Calculated properties

ZrNiCuAl (11-20) in P-6m2, #187, 10.3 Å film
functional: PBEsol
work function: 4.41 eV